Simulation summary

formula  symmetry  functional  theoretical min. direct gap [eV]
Al$_{3}$BP$_{4}$  Amm2  HSEsol  1.749